Computed values

Task: estimate the DFT-r2SCAN result for a periodically ordered alloy containing 1 Te_As per 8 As lattice sites in GaAs (gallium arsenide) (F-43m, #216) (neutral Ga8As7Te cell of symmetry F-43m, in tension along [111], other stresses relaxed).
Answer: distance between the Ga-Te neighbours that the load stretches most (at 0% tensile strain) 2.700 Å, distance between the Ga-Te neighbours that the load stretches most (at 1% tensile strain) 2.706 Å, distance between the Ga-Te neighbours that the load stretches most (at 2.5% tensile strain) 2.727 Å, distance between the Ga-Te neighbours that the load stretches most (at 5% tensile strain) 2.770 Å, distance between the Ga-Te neighbours that the load stretches most (at 7.5% tensile strain) 2.832 Å and distance between the Ga-Te neighbours that the load stretches most (at 10% tensile strain) 2.907 Å